First-principles data

Crystal & Space group & Theory & ρ [g/cm3] & Decomposition energy (negative if stable) [meV/atom] & Energy of cohesion [eV atom⁻¹] & Fermi-level density of states [per eV per atom] \\
\hline
Eu2RhIr & Amm2 & PBE & 9.81 & 94 & 4.60 & 1.76 \\